monoclinic HfO₂(-111) hydroxylated to 2.3 bridged and 2.3 terminal OH groups/nm², surface O atom (bonded to H and 2 Hf; 0.3 Å below the adsorbate-free surface's top heavy atom) beside the adsorbed product of the step O-Hf(OtBu)3* + H2O → O-Hf(OH)(OtBu)2* + tBuOH (earlier: Hf(OtBu)4 binds at O-H and loses OtBu as tBuOH), adsorbed at a surface density of 0.76 × 10¹⁴ per cm² by r2SCAN ΔSCF on r2SCAN+rVV10 geometries (remark: its lab check passed, but had no case like this; the product may have lower forms) -> O 1s binding energy (referenced to the vacuum level of the adsorbate-free surface, calibrated to one measured line) 536.29 eV, O 1s chemical shift referenced to the substrate's own O 1s line 1.09 eV, initial-state term of ΔEB(O 1s) relative to the substrate line 0.18 eV, final-state (screening) contribution to the O 1s binding energy shift from the substrate line 0.91 eV